First-principles data

the reaction Ru(C2H5)* + O* → Ru(C2H4)* + OH* on Ru(10-15)
functional: harmonic transition-state theory on rev-vdW-DF2
remark: this method missed its lab check on barriers
log10 of the forward rate constant in s⁻¹ (200 °C, per site at unit coverages): 0.1
log10 of the forward rate constant in s⁻¹ (300 °C, per site at unit coverages): 2.4
log10 of the forward rate constant in s⁻¹ (400 °C, per site at unit coverages): 4.1
log10 of the backward rate constant in s⁻¹ (300 °C, per site at unit coverages): 2.2

C₂H₄* → CH₂CH* + H* step on the Al-terminated γ-TiAl(110) slab
functional: harmonic transition-state theory on r²SCAN+rVV10//rev-vdW-DF2
remark: the same calculation in rev-vdW-DF2 missed its lab check on barriers; the slab's lower magnetic state isn't used
log10 of the forward rate constant in s⁻¹ (200 °C): 10.1
log10 of the forward rate constant in s⁻¹ (300 °C): 10.6
log10 of the forward rate constant in s⁻¹ (400 °C): 11.0
log10 of the backward rate constant in s⁻¹ (300 °C, per site at unit coverages): 3.3
log10 of the reaction probability per collision from the gas (300 °C): -2.8